Mg4SeTe3 in #8 (+3% biaxial strain in the (001) plane, other dimensions held) was studied in GGA-PBE, where its energy relative to the unstrained cell equals 13.08 meV/atom and its mean in-plane stress, positive in tension equals 2.158 GPa.

A sheet of MoS2 (+4% biaxial strain in its plane) was studied in MACE-MPA-0+D3(BJ) (machine-learned potential), where its energy relative to the unstrained cell equals 53.42 meV/atom and its mean in-plane stress, positive in tension equals 6.522 N/m.

Within PET-OMAD-S (machine-learned potential), MgCo6Ge6 in #191 (+3% biaxial strain in the (0001) plane) is found to have an energy relative to the unstrained cell of 22.27 meV/atom and a mean in-plane stress, positive in tension of 8.867 GPa.

In2GaAlO6 in #146 (+3% biaxial strain in the (11-20) plane) was studied in SevenNet-l3i5 (machine-learned potential), where its energy relative to the unstrained cell equals 17.25 meV/atom and its mean in-plane stress, positive in tension equals 7.883 GPa.

Within GFN1-xTB (tight binding), Al8P3As5 in #6 (-3.6% uniaxial strain along [001]) is found to have an energy relative to the unstrained cell of 9.159 meV/atom and a uniaxial stress, positive in tension of -3.764 GPa.

Within r²SCAN, BeZnSTe in #8 (+0.8% biaxial strain in the (001) plane) is found to have an energy relative to the unstrained cell of 0.902 meV/atom and a mean in-plane stress, positive in tension of 0.943 GPa.

Within GGA-PBE, Ni8GeSi7 in #6 (+3% uniaxial strain along [100]) (remark: doubtful) is found to have an energy relative to the unstrained cell of 2.946 meV/atom.

GaAlO3 in #148 (-0.75% biaxial strain in the (0001) plane) was studied in GGA-PBE, where its energy relative to the unstrained cell equals 1.779 meV/atom and its mean in-plane stress, positive in tension equals -3.733 GPa.

Within GGA-PBEsol, Ga6P2As3Sb in #8 (+4.5% shear strain between [100] and [010]) is found to have an energy relative to the unstrained cell of 5.216 meV/atom and a shear stress of 1.630 GPa.

Within GGA-PBEsol, PbGeO3 in #221 (+2% uniaxial strain along [001]) is found to have an energy relative to the unstrained cell of 2.627 meV/atom.

GaAlSb2 in #12 (+2% biaxial strain in the (001) plane, other dimensions held) was studied in GGA-PBE (remark: doubtful), where its energy relative to the unstrained cell equals 7.649 meV/atom.

Li2CdZnF6 in #146 (+1.6% uniaxial strain along [11-20]) was studied in GGA-PBEsol, where its energy relative to the unstrained cell equals 0.519 meV/atom and its uniaxial stress, positive in tension equals 1.240 GPa.